AlCpI2 adsorbed on Al/Sc-terminated Al3Sc(111) / detailed balance with unit sticking on RPBE//rev-vdW-DF2 (remark: the same calculation in rev-vdW-DF2 missed its lab check on binding energies) / log10 of the rate constant for desorption in s⁻¹ at 200 °C: 8.5 / log10 of the rate constant for desorption in s⁻¹ at 300 °C: 10.0 / log10 of the rate constant for desorption in s⁻¹ at 400 °C: 11.0
adsorbed Cl atom on Si-terminated t-MoSi2(112) / detailed balance with unit sticking on optB88-vdW//rev-vdW-DF2 (remark: the same calculation in rev-vdW-DF2 missed its lab check on binding energies) / log10 of the rate constant for desorption in s⁻¹ at 200 °C: -25.6 / log10 of the rate constant for desorption in s⁻¹ at 300 °C: -18.7 / log10 of the rate constant for desorption in s⁻¹ at 400 °C: -13.8
SiF4(ads) on Si-terminated WSi2(112), tetragonal phase / detailed balance with unit sticking on r2SCAN+rVV10//rev-vdW-DF2 (remark: the same calculation in rev-vdW-DF2 missed its lab check on binding energies) / log10 of the rate constant for desorption in s⁻¹ at 200 °C: 12.5 / log10 of the rate constant for desorption in s⁻¹ at 300 °C: 12.8 / log10 of the rate constant for desorption in s⁻¹ at 400 °C: 13.0
CH3F adsorbed on the Mo(111) surface / detailed balance with unit sticking on optB88-vdW//rev-vdW-DF2 (remark: the same calculation in rev-vdW-DF2 missed its lab check on binding energies) / log10 of the rate constant for desorption in s⁻¹ at 200 °C: 10.3 / log10 of the rate constant for desorption in s⁻¹ at 300 °C: 10.9 / log10 of the rate constant for desorption in s⁻¹ at 400 °C: 11.3
Si-terminated PtSi(011) slab (axes b < a < c) carrying adsorbed CH2NH / detailed balance with unit sticking on r2SCAN+rVV10//rev-vdW-DF2 (remark: the same calculation in rev-vdW-DF2 missed its lab check on binding energies) / log10 of the rate constant for desorption in s⁻¹ at 200 °C: -6.9 / log10 of the rate constant for desorption in s⁻¹ at 300 °C: -2.7 / log10 of the rate constant for desorption in s⁻¹ at 400 °C: 0.2
MoOCl2 adsorbed on the Mo/N-terminated (001) surface of β-Mo2N / detailed balance with unit sticking on optB88-vdW//rev-vdW-DF2 (remark: the same calculation in rev-vdW-DF2 missed its lab check on binding energies; some starts fell apart, so it may be short-lived) / log10 of the rate constant for desorption in s⁻¹ at 200 °C: -33.2 / log10 of the rate constant for desorption in s⁻¹ at 300 °C: -24.1 / log10 of the rate constant for desorption in s⁻¹ at 400 °C: -17.8
cyclo[C(CHCH3)CHCHCHCH] ring adsorbed on Si-terminated IrSi(011) (b < a < c setting) / detailed balance with unit sticking on rev-vdW-DF2 (remark: this method missed its lab check on binding energies) / log10 of the rate constant for desorption in s⁻¹ at 200 °C: -4.1 / log10 of the rate constant for desorption in s⁻¹ at 300 °C: 0.0 / log10 of the rate constant for desorption in s⁻¹ at 400 °C: 2.8
surface-bound SiHCl3 on silicon-terminated Mo3Si(110) / detailed balance with unit sticking on optB88-vdW//rev-vdW-DF2 (remark: the same calculation in rev-vdW-DF2 missed its lab check on binding energies) / log10 of the rate constant for desorption in s⁻¹ at 200 °C: 10.5 / log10 of the rate constant for desorption in s⁻¹ at 300 °C: 11.3 / log10 of the rate constant for desorption in s⁻¹ at 400 °C: 11.9